Calculated properties

Sr2FeSeO6 (Fm-3m), on the lattice of Sr2FeSO6 by DFT-PBEsol => ⟨d$_{NN}$⟩ 2.036 Å, mean distance between the selenium site and the 6 closest atoms 1.871 Å
hexagonal CsBa$_2$AsCl$_2$ (P$\bar{6}$m2, #187), uniaxially strained by +2.25% along [11$\bar{2}$0] by GW (G₀W₀@PBE) => calculated minimum vertical band gap 1.727 eV
Sr2TiHfO6 (P4/mmm) by DFT (LDA) => V/N 12.5 Å³/atom
2H-CuGaO$_2$ (P6$_3$/mmc, #194) by MACE-MPA-0 (machine-learned potential) => arithmetic mean of the Voigt and Reuss shear moduli 50.71 GPa, Young's modulus (Voigt–Reuss–Hill average) 134.7 GPa, C$_{11}$ 190.6 GPa, C$_{12}$ 69.21 GPa, C$_{13}$ 82.60 GPa, C$_{33}$ 394.7 GPa
CoB (Pnma), at 20 GPa by DFT-r2SCAN (remark: doubtful) => DOS within ~0.2 eV of E$_F$ 0.141 states/eV per atom
tetragonal Na$_2$Li$_3$F$_5$ (I4/mmm, #139), ε$_{biax}$ = -1.5% in the (001) plane by DFT-PBEsol => strain component in the direction normal to (001) 0.794 %
rhombohedral Sr$_5$Al$_9$ (R$\bar{3}$m, #166), ε$_{biax}$ = +2% in the (0001) plane by r2SCAN+rVV10 => DOS within ~0.4 eV of E$_F$ 0.404 states/eV per atom
cubic BaSrCrBiO$_6$ (F$\bar{4}$3m, #216) by LDA+U => total magnetic moment per atom 0.11 μ_B/atom
cubic BaTiO$_3$ (Pm$\bar{3}$m, #221) by GW (G₀W₀@PBE) => calculated bandgap 3.03 eV; vs expt.: band gap = 3.41 eV (thermal gap from high-temperature equilibrium conductivity (above 600 C), conductivity minimum vs PO2)
tetragonal SrCaGa$_2$H$_2$F$_8$ (I4/mmm, #139), ε$_{biax}$ = -1% in the (100) plane by DFT-PBEsol => ⟨σ$_∥$⟩ (tension positive) -1.761 GPa
trigonal TaSiCSn (P3m1, #156) by rev-vdW-DF2 => DOS within ~0.4 eV of E$_F$ 0.660 states/eV per atom
tetragonal CdZnS$_2$ (P$\bar{4}$m2, #115), ε$_{biax}$ = -1.5% in the (001) plane by DFT-PBEsol => calculated bandgap 1.20 eV
hexagonal TaPbSe$_2$ (P$\bar{6}$m2, #187), uniaxially strained by -2% along [11$\bar{2}$0] by SevenNet-l3i5 (machine-learned potential) (remark: without LO-TO splitting) => highest Γ-point phonon frequency 254 cm^-1
hexagonal InP (P$\bar{6}$m2, #187) by AM05 => DOS within ~0.2 eV of E$_F$ 0.493 states/eV per atom, Fermi velocity averaged over the Fermi surface 8.466 10⁵ m/s
monoclinic Al$_3$InN$_4$ (Cm, #8), uniaxially strained by -1.5% along [010] by DFT-r2SCAN => strain energy per atom 2.483 meV per atom, axial stress under uniaxial loading (tensile positive) -4.439 GPa
orthorhombic ZrTa$_2$WC$_4$ (Cmmm, #65) by DFT-PBE => length of lattice vector a 6.359 Å, lattice constant b 8.989 Å, c lattice constant 3.181 Å, volumetric mass density 12.51 g/cm³, ⟨d$_{NN}$⟩ 2.225 Å, minimum distance from C to its nearest neighbors 2.203 Å